Simulation summary

| Compound | Symmetry | System | Method | Remark | Result |
|---|---|---|---|---|---|
| AlLa2Si | Amm2 | (010)-oriented surface, 6.7 Å film | HISS+SOC | doubtful: it includes the strain energy of another functional's geometry | surface energy 1.24 J/m^2 |
| CsI2Br | Pnma | neutral missing bromine atom, 32-atom cell | PBEsol | - | total magnetization of the cell 1 μ_B; maximum spin magnetic moment on a single atom 0.429 μ_B |
| W2InLiO8 | C2/c | oxygen-site chlorine (site 4 of 4), 1 in 32 | r2SCAN+rVV10 | - | total magnetization of the cell 1 μ_B; maximum spin magnetic moment on a single atom 0.355 μ_B |
| CdFeC2O6 | R-3 | - | HSE06 | - | computed occupied-unoccupied gap 3.303 eV; maximum spin magnetic moment on a single atom 3.706 μ_B |